According to r2SCAN, for the best-conducting or the mean polarisation, Tb$_{10}$In$_{3}$Bi$_{3}$ (space group P-62m, #189) (remark: above a zero of ε1 at 0.13 eV that is too damped to count) has a lowest plasmon resonance energy (max-conductivity or avg. polarization) of 13.24 eV.

According to HSE06, MnSb2O6 (space group P321) (remark: without scattering by spins) has a HSE06 lattice thermal conductivity in the a direction at room temperature from the phonon BTE of 9.17 W m-1 K-1, a phononic thermal conductivity κ$_{ph}$ parallel to the crystallographic b axis at room temperature from the BTE at the HSE06 level of 9.17 W m-1 K-1, a component of the lattice thermal conductivity tensor along c at room temperature (DFT-HSE06, BTE) of 7.44 W m-1 K-1, an average lattice thermal conductivity without isotope scattering at room temperature from the Boltzmann transport equation using HSE06 of 8.66 W m-1 K-1 and a maximum directional lattice thermal conductivity κ$_{lat}$ at room temperature (BTE with HSE06 force constants) of 9.17 W m-1 K-1.

At the r2SCAN, from the Fermi surface level, Y3Te2S2 (space group C2/m) shows a directionally averaged Drude plasma energy of 2.86 eV.

According to r2SCAN, NiPtSi$_{2}$ (space group Pmc2$_{1}$, #26) has a V/N of 13.4 Å3/atom.

According to r2SCAN, Tb$_{2}$CoGa$_{8}$ (space group P4/mmm, #123) has a bulk modulus K of 87 GPa.

According to HSE06+D3, LaOSe (space group Cmce, #64) has a static ε$_{r}$ of 15.1.

At the r2SCAN level, AgAlSiO$_{4}$ (space group R3c, #161) shows a static ε$_{r}$ of 4.0.

At the Boltzmann equation in r2SCAN, with Mg's mass set to 65.4 level, Mg2SeS (space group P-4m2) (temperature: 300, grain: 20, mass of: Mg, mass: 65.4) shows an orientation-averaged phonon thermal conductivity at room temperature from the Boltzmann transport equation using r²SCAN and a modified mass for one element of 15.51 W m-1 K-1, a r2SCAN Boltzmann-transport lattice thermal conductivity κ$_{l}$ along the best-conducting direction at room temperature after mass substitution on one element of 16.42 W m-1 K-1, a smallest principal component of the lattice thermal conductivity tensor at room temperature from the Boltzmann transport equation with r²SCAN and a modified mass for one element of 13.69 W m-1 K-1, a ratio of κ$_{ph}$ along the most conductive direction to that along the least conductive at room temperature with one element assigned a different mass (Boltzmann transport, r²SCAN meta-GGA) of 1.20, a mean phonon thermal conductivity of the isotopically pure crystal at room temperature from the Boltzmann transport equation in r2SCAN, with the mass of one element altered of 16.47 W m-1 K-1 and a mean relative phonon linewidth at room temperature (BTE, r2SCAN, one element's mass changed) of 1.02 %.

At the r2SCAN+rVV10 level, the (0001) surface plane of Bi$_{2}$MgTe$_{4}$ (space group R-3m, #166) shows a surface energy of 0.15 J/m².

At the r2SCAN level, Ba$_{5}$Bi$_{3}$O (space group Fmmm, #69) shows a ρ$_{calc}$ of 6.24 g/cm3, an E$_{compound}$ − E$_{competing}$ phases of 0 meV per atom and a cohesive energy E$_{c}$ of 3.78 eV per atom.

According to HSE06, Cu2SnTeS2 (space group Cmc21) has a computed E$_{gap}$ of 0.73 eV.

At the r2SCAN level, Li$_{13}$Ag$_{3}$ (space group Amm2, #38) shows a net magnetization of 0.00 Bohr magnetons per atom.